First-principles data

[r2SCAN+rVV10 and r2SCAN] Ba1 Ge2 La2 S8 (Cc, monoclinic): longitudinal piezoelectric e constant maximised over direction = 0.28 C/m², longitudinal d_max = 12.7 pC/N, maximum piezoelectric strain constant in shear = 19.3 pC/N, hydrostatic piezoelectric strain coefficient (magnitude) = 1.8 pC/N, maximum longitudinal piezoelectric voltage coefficient = 113 mV m/N, square of the maximum thickness-mode electromechanical coupling factor = 1.3 %
[r2SCAN+U and HSE06] La3 Mo1 O7 (P212121, orthorhombic): longitudinal piezoelectric e constant maximised over direction = 0.02 C/m², longitudinal d_max = 0.3 pC/N, maximum piezoelectric strain constant in shear = 3.5 pC/N, hydrostatic piezoelectric strain coefficient (magnitude) = 0.0 pC/N, maximum longitudinal piezoelectric voltage coefficient = 1.1 mV m/N, square of the maximum thickness-mode electromechanical coupling factor = 0.0 %
[DFT (r2SCAN)] CsNa3P4O12·4H2O (Imm2): longitudinal piezoelectric e constant maximised over direction = 0.27 C/m², longitudinal d_max = 5.9 pC/N, maximum piezoelectric strain constant in shear = 9.4 pC/N, hydrostatic piezoelectric strain coefficient (magnitude) = 5.7 pC/N, maximum longitudinal piezoelectric voltage coefficient = 136 mV m/N, square of the maximum thickness-mode electromechanical coupling factor = 3.5 %
[r2SCAN+U and HSE06] Cr2 Ge1 Ni1 O6 (R3, rhombohedral): longitudinal piezoelectric e constant maximised over direction = 0.57 C/m², longitudinal d_max = 1.9 pC/N, maximum piezoelectric strain constant in shear = 3.3 pC/N, hydrostatic piezoelectric strain coefficient (magnitude) = 1.3 pC/N, maximum longitudinal piezoelectric voltage coefficient = 20.4 mV m/N, square of the maximum thickness-mode electromechanical coupling factor = 0.9 %
[DFT (r2SCAN)] Nb3 O24 Y11 (P1, triclinic): longitudinal piezoelectric e constant maximised over direction = 1.44 C/m², longitudinal d_max = 10.3 pC/N, maximum piezoelectric strain constant in shear = 16.3 pC/N, hydrostatic piezoelectric strain coefficient (magnitude) = 4.8 pC/N, maximum longitudinal piezoelectric voltage coefficient = 46.5 mV m/N, square of the maximum thickness-mode electromechanical coupling factor = 4.7 %
[DFT (r2SCAN)] Na3Ca3InP4 (P63mc): longitudinal piezoelectric e constant maximised over direction = 0.39 C/m², longitudinal d_max = 6.3 pC/N, maximum piezoelectric strain constant in shear = 9.7 pC/N, hydrostatic piezoelectric strain coefficient (magnitude) = 1.9 pC/N, maximum longitudinal piezoelectric voltage coefficient = 42.8 mV m/N, square of the maximum thickness-mode electromechanical coupling factor = 1.2 %
[r2SCAN+U and HSE06] Li2FeSiO4 (Pmn21): longitudinal piezoelectric e constant maximised over direction = 1.11 C/m², longitudinal d_max = 11.1 pC/N, maximum piezoelectric strain constant in shear = 14.2 pC/N, hydrostatic piezoelectric strain coefficient (magnitude) = 2.3 pC/N, maximum longitudinal piezoelectric voltage coefficient = 134 mV m/N, square of the maximum thickness-mode electromechanical coupling factor = 11.2 %
[r2SCAN+rVV10 and r2SCAN] Ba2 Ge1 S5 (Cm, monoclinic): longitudinal piezoelectric e constant maximised over direction = 0.52 C/m², longitudinal d_max = 16.4 pC/N, maximum piezoelectric strain constant in shear = 43.3 pC/N, hydrostatic piezoelectric strain coefficient (magnitude) = 5.8 pC/N, maximum longitudinal piezoelectric voltage coefficient = 131 mV m/N, square of the maximum thickness-mode electromechanical coupling factor = 3.1 %
[DFT (r2SCAN)] Ba1 Cu2 S3 Se1 Si1 (P1, triclinic): longitudinal piezoelectric e constant maximised over direction = 0.53 C/m², longitudinal d_max = 15.6 pC/N, maximum piezoelectric strain constant in shear = 38.7 pC/N, hydrostatic piezoelectric strain coefficient (magnitude) = 4.1 pC/N, maximum longitudinal piezoelectric voltage coefficient = 164 mV m/N, square of the maximum thickness-mode electromechanical coupling factor = 4.2 %
[DFT (r2SCAN)] PbBAsO5 (P31): longitudinal piezoelectric e constant maximised over direction = 0.30 C/m², longitudinal d_max = 1.9 pC/N, maximum piezoelectric strain constant in shear = 4.3 pC/N, hydrostatic piezoelectric strain coefficient (magnitude) = 1.4 pC/N, maximum longitudinal piezoelectric voltage coefficient = 11.9 mV m/N, square of the maximum thickness-mode electromechanical coupling factor = 0.3 %
[r2SCAN+rVV10 and r2SCAN] Au1 In1 Se2 (I-42m, tetragonal): longitudinal piezoelectric e constant maximised over direction = 0.02 C/m², hydrostatic piezoelectric strain coefficient (magnitude) = 0.0 pC/N, square of the maximum thickness-mode electromechanical coupling factor = 0.0 %, max. thickness-shear k² = 0.1 %, maximum e_31,f of a clamped film = 0.04 C/m², maximum piezoelectric energy-harvesting figure of merit (FOM) = 0.03 GPa
[DFT (r2SCAN)] wurtzite-derived Zn2PN3: longitudinal piezoelectric e constant maximised over direction = 0.96 C/m², longitudinal d_max = 3.4 pC/N, maximum piezoelectric strain constant in shear = 4.3 pC/N, hydrostatic piezoelectric strain coefficient (magnitude) = 0.7 pC/N, maximum longitudinal piezoelectric voltage coefficient = 32.1 mV m/N, square of the maximum thickness-mode electromechanical coupling factor = 2.4 %
[r2SCAN+rVV10 and r2SCAN] As2 Ba2 Cd1 (Cmc21, orthorhombic): longitudinal piezoelectric e constant maximised over direction = 0.51 C/m², longitudinal d_max = 17.7 pC/N, maximum piezoelectric strain constant in shear = 29.0 pC/N, hydrostatic piezoelectric strain coefficient (magnitude) = 1.9 pC/N, maximum longitudinal piezoelectric voltage coefficient = 106 mV m/N, square of the maximum thickness-mode electromechanical coupling factor = 3.1 %
[r2SCAN+U and HSE06] Fe1 O14 P4 V1 (P1, triclinic): longitudinal piezoelectric e constant maximised over direction = 0.24 C/m², longitudinal d_max = 3.2 pC/N, maximum piezoelectric strain constant in shear = 8.9 pC/N, hydrostatic piezoelectric strain coefficient (magnitude) = 2.1 pC/N, maximum longitudinal piezoelectric voltage coefficient = 24.8 mV m/N, square of the maximum thickness-mode electromechanical coupling factor = 0.2 %
[r2SCAN+rVV10 and r2SCAN] Ag2 Ba1 Se3 Si1 Te1 (P1, triclinic): longitudinal piezoelectric e constant maximised over direction = 0.31 C/m², longitudinal d_max = 8.6 pC/N, maximum piezoelectric strain constant in shear = 16.9 pC/N, hydrostatic piezoelectric strain coefficient (magnitude) = 5.3 pC/N, maximum longitudinal piezoelectric voltage coefficient = 68.4 mV m/N, square of the maximum thickness-mode electromechanical coupling factor = 1.5 %
[r2SCAN+rVV10 and r2SCAN] Ag1 Al1 Cd1 Te3 (Cm, monoclinic): longitudinal piezoelectric e constant maximised over direction = 0.18 C/m², longitudinal d_max = 3.9 pC/N, maximum piezoelectric strain constant in shear = 5.7 pC/N, hydrostatic piezoelectric strain coefficient (magnitude) = 0.3 pC/N, maximum longitudinal piezoelectric voltage coefficient = 43.7 mV m/N, square of the maximum thickness-mode electromechanical coupling factor = 0.5 %
[r2SCAN and HSE06] Cs4Cu3F10 (C2): longitudinal piezoelectric e constant maximised over direction = 0.06 C/m², longitudinal d_max = 1.7 pC/N, maximum piezoelectric strain constant in shear = 4.7 pC/N, hydrostatic piezoelectric strain coefficient (magnitude) = 0.6 pC/N, maximum longitudinal piezoelectric voltage coefficient = 31.3 mV m/N, square of the maximum thickness-mode electromechanical coupling factor = 0.1 %
[DFT (r2SCAN)] RbOH·H2O (Cmc21, orthorhombic): longitudinal piezoelectric e constant maximised over direction = 0.18 C/m², longitudinal d_max = 4.5 pC/N, maximum piezoelectric strain constant in shear = 6.8 pC/N, maximum longitudinal piezoelectric voltage coefficient = 94.7 mV m/N, square of the maximum thickness-mode electromechanical coupling factor = 1.4 %, max. thickness-shear k² = 1.5 %
[r2SCAN+U and HSE06] GaCrMoO6 (P42nm): longitudinal piezoelectric e constant maximised over direction = 0.52 C/m², longitudinal d_max = 2.0 pC/N, maximum piezoelectric strain constant in shear = 4.7 pC/N, hydrostatic piezoelectric strain coefficient (magnitude) = 1.1 pC/N, maximum longitudinal piezoelectric voltage coefficient = 8.5 mV m/N, square of the maximum thickness-mode electromechanical coupling factor = 0.4 %
[r2SCAN+rVV10 and r2SCAN] Se4 Tl3 V1 (I-43m, cubic): longitudinal piezoelectric e constant maximised over direction = 0.64 C/m², hydrostatic piezoelectric strain coefficient (magnitude) = 0.0 pC/N, maximum longitudinal piezoelectric voltage coefficient = 261 mV m/N, square of the maximum thickness-mode electromechanical coupling factor = 6.1 %, max. thickness-shear k² = 25.1 %, maximum e_31,f of a clamped film = 0.98 C/m²
[r2SCAN and HSE06] Al1 Gd3 Ni1 S7 (P63, hexagonal): longitudinal piezoelectric e constant maximised over direction = 0.91 C/m², longitudinal d_max = 12.1 pC/N, maximum piezoelectric strain constant in shear = 12.9 pC/N, hydrostatic piezoelectric strain coefficient (magnitude) = 4.2 pC/N, maximum longitudinal piezoelectric voltage coefficient = 85.0 mV m/N, square of the maximum thickness-mode electromechanical coupling factor = 5.6 %
[DFT (r2SCAN)] ordered MgSiAs0.5P1.5 (C2, monoclinic): longitudinal piezoelectric e constant maximised over direction = 0.22 C/m², longitudinal d_max = 2.4 pC/N, maximum piezoelectric strain constant in shear = 6.8 pC/N, hydrostatic piezoelectric strain coefficient (magnitude) = 0.0 pC/N, maximum longitudinal piezoelectric voltage coefficient = 26.3 mV m/N, square of the maximum thickness-mode electromechanical coupling factor = 0.4 %
[r2SCAN+rVV10 and r2SCAN] Be1 Mg1 Te2 (P-4m2, tetragonal): longitudinal piezoelectric e constant maximised over direction = 0.03 C/m², longitudinal d_max = 0.8 pC/N, maximum piezoelectric strain constant in shear = 2.9 pC/N, hydrostatic piezoelectric strain coefficient (magnitude) = 0.0 pC/N, maximum longitudinal piezoelectric voltage coefficient = 10.8 mV m/N, square of the maximum thickness-mode electromechanical coupling factor = 0.0 %
[DFT (r2SCAN)] zinc sulphide (P3m1, trigonal): longitudinal piezoelectric e constant maximised over direction = 0.16 C/m², longitudinal d_max = 1.6 pC/N, maximum piezoelectric strain constant in shear = 3.0 pC/N, hydrostatic piezoelectric strain coefficient (magnitude) = 0.3 pC/N, maximum longitudinal piezoelectric voltage coefficient = 21.4 mV m/N, square of the maximum thickness-mode electromechanical coupling factor = 0.2 %